CaAs2 in P21/m, electrons / r2SCAN+SOC (remark: The undoped crystal's own electrons and holes change the coefficient by 10 μV/K or more up to 10¹⁹ per cm³ at 300 K, up to 10²⁰ at 600 K and up to 10²⁰ at 900 K, and the second set's often at heavier doping and lower temperature too. Those values hang on the overlap, and on giving electrons and holes the same relaxation time. r2SCAN can close a real gap) / S at carrier concentration 1e+18 cm⁻³ and T = 900 K -42 uV/K / S at carrier concentration 1e+19 cm⁻³ and T = 900 K -59 uV/K / S at carrier concentration 1e+20 cm⁻³ and T = 900 K -157 uV/K / S at carrier concentration 1e+21 cm⁻³ and T = 900 K -116 uV/K